Simulation summary

DFT-PBEsol gives CaZnO2 (Pmmn) (-1.2% biaxial strain in the (001) plane) (remark: doubtful) an orientationally averaged effective hole mass (harmonic average) of 0.857 m0.